Computed values

In experiments on bulk Te3Zr (monoclinic, P21/m), the band gap is 0 eV (a metal, no gap). When a freestanding sheet of Te3Zr [P21/m] (number of layers: 3) is calculated with r²SCAN+SOC, the computed E_gap is 0.00 eV.